A Ru atom (bonded to 9 C, and to Ga of the surface) of intact adsorbed RuCp2 on bare GaN (10-10) substrate (1.01 nm⁻² coverage) was studied in r2SCAN ΔSCF on r2SCAN+rVV10 geometries (remark: not checked against measurements; partly dissociated, with a bond stretched by over 18%; less sure for a transition metal in a compound), where its core-level Ru 3d5/2 binding-energy shift (relative to Ru bonded to 10 C in gaseous RuCp2) equals -0.35 eV, its initial-state part of the Ru 3d5/2 shift (relative to Ru bonded to 10 C in gaseous RuCp2) equals 1.26 eV and its final-state (screening) part of the Ru 3d5/2 shift (relative to Ru bonded to 10 C in gaseous RuCp2) equals -1.61 eV. A surface Ru atom (bonded to 6 Al and 4 Ru, and to 2 C and Ni of the adsorbate; 0.2 Å above the adsorbate-free surface's top heavy atom; one of 2 alike) beside intact adsorbed NiCp2 on bare RuAl (110) substrate (1.00 nm⁻² coverage) was studied in PBEsol ΔSCF on r2SCAN+rVV10 geometries (remark: its lab check passed, but had no case like this; partly dissociated, with a bond stretched by over 18%), where its ΔBE(Ru 3d5/2) vs. the substrate peak equals 0.28 eV.